Formula  Symmetry  Theory  Plasma frequency [eV]  Fermi-surface rms average of v$_{F}$ [×10⁵ m/s]  ρ$_{0}$ × λ [×10⁻¹⁶ Ω m²]  min. plasma freq. [eV]  Drude plasma energy (maximum over directions) [eV]  Product of bulk resistivity and mean free path (ρ$_{0λ}$) along the optimal axis [×10⁻¹⁶ Ω m²]
Sr$_{2}$MgCu$_{3}$Sn$_{4}$  P$\bar{4}$m2  r2SCAN meta-GGA  4.69  7.35  17.1  3.50  5.18  14.0